Simulation summary

Within LAK on r²SCAN geometries, an O atom (neighbours Zn at 1.90 Å (which has 4 O), Zn at 1.92 Å (4 O), Zn at 1.92 Å (3 O), Zn at 2.08 Å (3 O); 2.48 Å from the defect) with the most spin in its sphere at an O vacancy holding two H (charge +1; as two H on metals; the missing O was bonded to 4 Zn; nearest metals Zn at 1.8 Å, Zn at 2.1 Å, Zn at 2.5 Å, Zn at 2.8 Å and Ga at 3.4 Å) in non-crystalline In–Ga–Zn oxide with [In]:[Ga]:[Zn] = 1:3:6 (remark: a learned potential made the glass; the structure isn't a minimum in HSE06; this form is never the stable one in HSE06) is found to have an A_iso(¹⁷O) of -32.0 MHz, a ¹⁷O hyperfine coupling A_xx (smallest-magnitude principal value) of 2.0 MHz, a principal ¹⁷O HFCC (middle in magnitude) of 2.0 MHz and an oxygen-17 principal hyperfine parameter A of largest magnitude of -101 MHz.

Within r²SCAN, an O atom (neighbours Ga at 1.82 Å (which has 3 O), Ga at 1.84 Å (4 O), In at 2.27 Å (5 O); 3.22 Å from the defect) at an O vacancy (charge +1; the missing O was bonded to 1 In, 2 Ga and 1 Zn; nearest metals Ga at 1.9 Å, Ga at 2.1 Å, In at 2.3 Å, Zn at 2.5 Å and Ga at 2.9 Å) in reduced-density amorphous InGaZnO4 (ρ = 4.75 g cm⁻³) (remark: not checked against measurements; a learned potential made the glass; this form is never the stable one in HSE06) is found to have an A_iso(¹⁷O) of -63.6 MHz, a ¹⁷O hyperfine coupling A_xx (smallest-magnitude principal value) of -51.8 MHz, a principal ¹⁷O HFCC (middle in magnitude) of -52.8 MHz and an oxygen-17 principal hyperfine parameter A of largest magnitude of -86.0 MHz.